## trigonal PbZn$_{7}$S$_{7}$Se in P3m1
hybrid DFT (HSE06) results
calculated E$_{gap}$: 1.15 eV

## Ba2HfOS3 in Immm, +1% biaxial strain in the (001) plane, other dimensions held
hybrid DFT (HSE06) results
calculated E$_{gap}$: 2.66 eV

## MgNiSn2O6 in R3, spins alternating (0001) planes
DFT (r2SCAN) results
calculated E$_{gap}$: 2.24 eV

## trigonal Al$_{3}$As$_{2}$Sb in P$\bar{3}$m1
hybrid DFT (HSE06) results
calculated E$_{gap}$: 0.00 eV